r2SCAN run on tetragonal Li2KPS4 in I-42m finished: total (electronic + ionic) dielectric constant = 7.0